{"compound": "amorphous InGaZnO4 of low density (5.53 g/cm³)", "system": "O atom (bonded to 2 Ga and 1 Zn; 2.65 Å from the defect) at an O vacancy (charge 0; the missing O was bonded to 2 In and 1 Ga; nearest metals Ga at 1.2 Å, In at 1.8 Å, In at 2.6 Å, Ga at 3.3 Å and Zn at 3.6 Å)", "method": "DFT-r2SCAN", "remark": "not checked against measurements; a learned potential made the glass; with the core hole its sign may differ", "ΔE_B(O 1s, initial state) with respect to the pristine-film O average [eV]": -0.55, "initial-state ΔBE(O 1s) vs. the same atom without the defect [eV]": -0.29}